Simulation summary

formula; symmetry; case; theory; remark; energy per 6-atom cell relative to the nonmagnetic state [eV]
osmium monosilicide; Pm-3m, cubic; freestanding [110]-oriented nanowire, 0.48 nm in diameter,, wire stoichiometry Os3Si3, 6-atom 1D unit cell, alternative spin state, summed moment 0.07 μB/cell, max. local moment 0.08 μB; r2SCAN meta-GGA; partly reconstructed from the ideal cut; 0.001